Computed values

Task: estimate the PET-OMat-S (machine-learned potential) result for Nb₂V₂C₃ in C2/m, No. 12.
Answer: VRH shear modulus G 133.7 GPa, VRH-averaged elastic modulus E 333.5 GPa, Poisson's ratio (Voigt–Reuss–Hill average) 0.248, v_L (polycrystal) 7.742 km s⁻¹, transverse elastic wave velocity in the polycrystal 4.484 km s⁻¹ and Debye temperature Θ_D from the average sound velocity 655.5 K

Q: What does r²SCAN give for a neutral S vacancy (next to 1 Cd, 1 Mg and 2 Zn) in Mg2CdZn3S6 in Cm (48-atom cell, from the pure elements)?
A: The defect formation energy is 3.62 eV.

Task: estimate the r²SCAN result for an Au-for-Mn substitution (Au_Mn) in τ-MnAl (1/16 substitution).
Answer: density of electronic states g(E) within roughly 0.4 eV on either side of the Fermi level 0.518 states/eV per atom, spin polarisation in the vicinity of the Fermi level -34.41 % and maximum spin magnetic moment on a single atom 3.016 μ_B

Task: estimate the r2SCAN+rVV10 result for C substituting for N in Mo3Ni2N in P4132 (1 in 4) (remark: doubtful: the average over energy may be far from the value at the Fermi level itself, and can even change the other way).
Answer: density of electronic states g(E) within roughly 0.4 eV on either side of the Fermi level 0.655 states/eV per atom